DFT results

With r²SCAN, we obtain for ScCo2AlGa (Cmmm) ((1,1) superlattice) a mean distance from Al to its 5 nearest neighbours of 2.333 Å.